According to DFT (r2SCAN), ZrCo3Si2 in P6/mmm, #191 has a total magnetic moment per atom of 0.00 μB per atom.
According to DFT (PBE), BaCaY2O5 in Cmcm has a V/N of 15.8 Å³/atom.
At the DFT (r2SCAN) level, K3CuTe2 in R32, #155 shows a V/N of 40.6 Å³/atom.
At the DFT (r2SCAN) level, VRh in Cmmm, #65 shows a total magnetic moment per atom of 0.00 μB per atom.
At the DFT (r2SCAN) level, Ba4Mg2Fe2O11 in Amm2, #38 shows an enthalpy of formation of -2.41 eV atom⁻¹.
According to DFT (PBE), KGdZnS3 in Cmcm has a largest atomic magnetic moment of 6.87 μB, a μ0M of 0.00 T and an energy by which FM order is favored over the best competing order of -5 meV per magnetic atom.
According to DFT (r2SCAN), LaAu5O8 in I-4, #82 has a total magnetic moment per atom of 0.00 μB per atom.
At the DFT (PBE) level, ErIrPtSi2 in P4/nmm, #129 shows a V/N of 17.0 Å³/atom.